compound  symmetry  method  log moment slope with log volume  hydrostatic bulk modulus [GPa]
Y2C  P63/mmc  r2SCAN meta-GGA  1.54  55.8
trigonal Sc6O  P-31m  r2SCAN meta-GGA  -0.32  72.6
hexagonal MnFeAs  P-62m  r2SCAN meta-GGA  0.92  84.4
CuMg14FeO16  Pmmm  r2SCAN+U  0.35  167